Computed values

CH3CHCHC adsorbed on Mo(110) / r2SCAN+rVV10//rev-vdW-DF2 (remark: the same calculation in rev-vdW-DF2 missed its lab check) / formation energy relative to CH4(g) and H2(g) 2.72 eV
fluorine substituting for oxygen in amorphous indium gallium zinc oxide (In:Ga:Zn = 1:2:1), at an O site originally bonded to Ga at 1.84 Å, Ga at 1.93 Å, In at 2.10 Å, Zn at 2.30 Å, Fermi level at the conduction band minimum, against ½F2 and ½O2 / r2SCAN (remark: a learned potential made the glass; not checked against measurements; one site in one model; in a larger cell the conduction band may take its electrons) / formation energy in charge state -1 0.44 eV
N on O's site in amorphous In-Zn oxide (In:Zn = 1:5), at an O site originally bonded to Zn at 1.94 Å, Zn at 1.94 Å, Zn at 2.03 Å, Zn at 2.14 Å, Fermi level at the conduction band minimum, against ½N2 and ½O2 / DD-PBE0 (remark: a learned potential made the glass; not checked against measurements, and a related check on crystals missed; one site in one model) / formation energy in charge state +1 6.04 eV / formation energy in charge state -1 4.16 eV
Hf(NH)I2(ads) on HfN(100) with Hf/N termination / RPBE//rev-vdW-DF2 (remark: the same calculation in rev-vdW-DF2 missed its lab check; the program warned about an electronic state) / energy of formation from Hf(s), HI(g), NH3(g) and H2(g) -4.57 eV
interstitial F in amorphous Ga-Zn oxide (Ga:Zn = 1:5), at a site where it rests at charge -1 as a fluoride ion, with F bonded to Zn at 2.02 Å, Zn at 2.04 Å, Zn at 2.37 Å, Fermi level at the conduction band minimum, against ½F2 / r2SCAN (remark: a learned potential made the glass; not checked against measurements; one site in one model; includes a lasting rearrangement of the glass) / formation energy in charge state -1 -3.34 eV
SiN(C(CH3)(NCH3))(CH3) adsorbed on Ru(10-15) / RPBE//rev-vdW-DF2 (remark: the same calculation in rev-vdW-DF2 missed its lab check) / formation energy (gas-phase reference states: CH4, NH3, SiH4, H2) 2.27 eV
adsorbed SiHCl2 on Si-terminated Mo5Si3(110) / optB88-vdW//rev-vdW-DF2 (remark: the same calculation in rev-vdW-DF2 missed its lab check) / reaction energy to form it from the gases HCl, SiH4 and H2 -3.21 eV
oxygen vacancy near the a-Al2O3/a-InGaZn4O7 interface, 5.1 Å into the amorphous Al2O3 from interface 2, at a site bonded to 3 Al, Fermi level at the VBM of amorphous InGaZn4O7, against O2 molecules / HISS (remark: one site in one model; not checked against measurements) / defect formation energy in charge state +1 2.27 eV / defect formation energy in charge state 0 6.40 eV
NH/Rh(211) adsorption system / RPBE//rev-vdW-DF2 (remark: the same calculation in rev-vdW-DF2 missed its lab check) / formation energy relative to NH3(g) and H2(g) 0.25 eV
vacant O site near the boundary between Al2O3 and GaN(0001), 3.1 Å into the amorphous Al2O3 from interface 1, the Ga face, (0001), of GaN against Al2O3, at a site bonded to 3 Al, Fermi level at the VBM of GaN, against O2 molecules / HISS (remark: one site in one model; not checked against measurements) / defect formation energy in charge state +1 3.59 eV / defect formation energy in charge state 0 6.63 eV
interstitial H near the interface of SiO2 on Si0.75Ge0.25(001) strained to Si, 2.0 Å into the amorphous SiO2 from interface 2, bonded to 1 O at charge +1, bonded to 1 H at charge -1, Fermi level at the VBM of Si0.75Ge0.25, against H2 molecules / r2SCAN (remark: one site in one model; the defect moves or rebonds away from this site; its depth differs with its charge; not checked against measurements) / defect formation energy in charge state -1 1.63 eV
one N atom replacing one O atom in a-InGaZnO4, at an O site originally bonded to Ga at 1.86 Å, Zn at 1.97 Å, In at 2.21 Å, Fermi level at the conduction band minimum, against ½N2 and ½O2 / HSE06 (relaxed in HSE06) (remark: a learned potential made the glass; not checked against measurements, and a related check on crystals missed; one site in one model) / formation energy in charge state +1 5.23 eV / formation energy in charge state 0 4.76 eV / formation energy in charge state -1 3.76 eV